Task: estimate the r2SCAN+U result for La2MnCrO6 (space group P21/c) (remark: elastically unstable).
Answer: density 6.64 g/cm³

Task: estimate the DFT-r2SCAN result for Zr7Co2Se2 (space group Imm2).
Answer: density 7.05 g/cm³

Task: estimate the DFT-r2SCAN result for tetragonal lanthanum gold tin germanide (La2Au4SnGe3) (space group #115).
Answer: density 10.6 g/cm³

Q: What does r2SCAN+U give for orthorhombic zinc chromium vanadium oxide (ZnCrVO4) (space group #74)?
A: The density is 5.26 g/cm³.

Q: What does DFT-r2SCAN give for cubic neptunium selenide (Np3Se4) (space group #220)?
A: The density is 9.72 g/cm³.

Q: What does r2SCAN+U give for orthorhombic bismuth iron oxide (Bi3FeO6) (space group #36)?
A: The density is 8.38 g/cm³.

Q: What does r2SCAN+rVV10 give for monoclinic BaSb2F8 (space group #12)?
A: The density is 5.22 g/cm³.

Task: estimate the DFT-r2SCAN result for cubic barium strontium iridium oxide (Ba2SrIrO6) (space group #225).
Answer: density 6.87 g/cm³